Computed values

| compound | system | functional | remark | result |
|---|---|---|---|---|
| substitutional indium (In_Hf) near the interface in an amorphous HfO2-on-InGaZn4O7 stack, both layers amorphous | 1.1 Å into the amorphous HfO2 from interface 2, at a site bonded to 6 O | HSE06 | one site in one model; involves a charge at which the stack's own anions bond to each other; not converged with the cell's size; this method missed its lab check | thermodynamic transition level ε(+1/-1) relative to the valence band maximum of amorphous InGaZn4O7 1.42 eV; Ec − E(+1/-1), amorphous InGaZn4O7 1.05 eV; thermodynamic transition level ε(+1/-1) relative to the valence band maximum of amorphous HfO2 1.41 eV; Ec − E(+1/-1), amorphous HfO2 4.15 eV |
| substitutional tin (Sn_Zn) near the interface in an amorphous Al2O3-on-InGaZn4O7 stack, both layers amorphous | 0.3 Å into the amorphous Al2O3 from interface 2, at a site bonded to 3 O | TASK | one site in one model; the same calculation in HSE06 missed its lab check | thermodynamic transition level ε(+2/0) relative to the valence band maximum of amorphous InGaZn4O7 1.17 eV |